Computed values

Cu_Fe (16-fold site) in HfFe5 [#216] (sublattice concentration 1/20) was studied in DFT-HSE06 (remark: doubtful: it includes the strain energy of another functional's geometry), where its substitution energy equals 1.5 eV.

Within DFT-r2SCAN, Au_Ti in anatase (TiO2) (sublattice concentration 1/10) is found to have a substitution energy of 11.9 eV.

Within vdW-DF2, Ge_Si in Pd2Si [#129] (sublattice concentration 1/8) (remark: doubtful: it includes the strain energy of another functional's geometry) is found to have a substitution energy of 0.4 eV.

Au_Zn in AgZn2InTe4 [#121] (sublattice concentration 1/8) was studied in r2SCAN+SOC (remark: doubtful: it includes the strain energy of another functional's geometry), where its substitution energy equals 1.3 eV.

Bi_Te in Cu4TiTe4 [#121] (sublattice concentration 1/16) was studied in r2SCAN+rVV10, where its substitution energy equals 1.7 eV.

Within DFT-HSE06, Pb_Cu in KCuS [#62] (sublattice concentration 1/8) is found to have a substitution energy of 1.4 eV.

Li_Mn in MnFeCo2Ni4 [#115] (sublattice concentration 1/4) was studied in r2SCAN+rVV10, where its substitution energy equals 1.2 eV.

Te_S (site 1 of 7) in ordered Hf0.75Zr0.25S1.75Se0.25 [#156] (sublattice concentration 1/28) was studied in PET-OMat-S+D3(BJ) (machine-learned potential), where its substitution energy equals 1.4 eV.

Ag_Au (site 3 of 3) in ordered SrAu2Ga1.5Al0.5 [#21] (sublattice concentration 1/12) was studied in DFT-r2SCAN, where its substitution energy equals 1.1 eV.

Within optPBE-vdW, Se_S (site 1 of 3) in ordered GeSb2S1.5Te2.5 [#8] (sublattice concentration 1/9) (remark: doubtful: it includes the strain energy of another functional's geometry) is found to have a substitution energy of 0.2 eV.

Within MS0, Ir_Co in MgTaRuCo [#216] (sublattice concentration 1/8) (remark: doubtful: it includes the strain energy of another functional's geometry) is found to have a substitution energy of -1.0 eV.

S_N in V3PdN [#166] (sublattice concentration 1/7) was studied in mBEEF (remark: doubtful: it includes the strain energy of another functional's geometry), where its substitution energy equals 3.4 eV.

As substituting for Te in Pd7SnP2Te2 [I4/mmm] (1 in 4) was studied in AM05 (remark: doubtful: it includes the strain energy of another functional's geometry), where its substitution energy equals 0.6 eV.

Within DFT-HSE06, As_Sn (site 3 of 3) in AuCuSn2 [#2] (sublattice concentration 1/12) is found to have a substitution energy of 0.5 eV.

Te_Zn in ZnGeO3 ilmenite (sublattice concentration 1/8) was studied in DFT-HSE06, where its substitution energy equals 6.2 eV.

Ga_Ge (site 2 of 2) in HfGe3O8 [#12] (sublattice concentration 1/9) was studied in DFT-r2SCAN, where its substitution energy equals 1.1 eV.

Within DFT-r2SCAN, Zn substituting for Si in TiSi2 [P3212] (1 in 18) is found to have a substitution energy of 1.3 eV.

Br_Te (site 3 of 3) in Au2GaTe3 [#9] (sublattice concentration 1/18) was studied in MACE-MPA-0 (machine-learned potential), where its substitution energy equals -0.7 eV.

Cu_Sc in rocksalt ScS (sublattice concentration 1/16) was studied in DFT-r2SCAN (remark: doubtful), where its substitution energy equals 2.7 eV.

Within PET-OMAD-S (machine-learned potential), Te_Se (site 3 of 3) in TiMo3S5Se3 [#156] (sublattice concentration 1/9) (remark: doubtful: it includes the strain energy of another functional's geometry) is found to have a substitution energy of 0.8 eV.

Within DFT-HSE06, Ga_Ni in CrB-type NiB (sublattice concentration 1/12) (remark: doubtful: it includes the strain energy of another functional's geometry) is found to have a substitution energy of 2.7 eV.

Within r2SCAN+SOC, Zr_Ta in Cr2Ta2C3 [#2] (sublattice concentration 1/10) (remark: doubtful: it includes the strain energy of another functional's geometry) is found to have a substitution energy of -0.6 eV.

Mo_Al in double perovskite Sr2AlTaO6 [#225] (sublattice concentration 1/4) was studied in DFT-HSE06 (remark: doubtful: it includes the strain energy of another functional's geometry), where its substitution energy equals 4.2 eV.

Mo_Ta in Ta2Si [#140] (sublattice concentration 1/16) was studied in optB88-vdW (remark: doubtful: it includes the strain energy of another functional's geometry), where its substitution energy equals 0.4 eV.

Within DFT-r2SCAN, Ga substituting for Zn in Ra2ZnTeO6 [Fm-3m] (1 in 4) is found to have a substitution energy of 0.1 eV.

Within DFT-r2SCAN, H substituting for O in Zr3O [P6322] (1 in 6) is found to have a substitution energy of 5.5 eV.

Ti_Y in YZn6Ga2 [#123] (sublattice concentration 1/4) was studied in DFT-PBEsol, where its substitution energy equals 2.0 eV.

Cr_Mo in Ti2MoSi2 [#127] (sublattice concentration 1/6) was studied in DFT-r2SCAN, where its substitution energy equals 0.9 eV.

V substituting for Ti in HfTiSe3Te [P21/m] (1 in 4) was studied in rVV10, where its substitution energy equals 1.6 eV.

Pd_Al in fluorite-type PtAl2 (sublattice concentration 1/16) was studied in optPBE-vdW (remark: doubtful: it includes the strain energy of another functional's geometry), where its substitution energy equals 1.0 eV.

Within PET-MAD-S 1.6 (machine-learned potential), Hg substituting for Au in K2AuP [Cmcm] (1 in 8) is found to have a substitution energy of 0.8 eV.

Te_S in 2H-SnS2 (sublattice concentration 1/18) was studied in r2SCAN+D3(BJ), where its substitution energy equals 1.0 eV.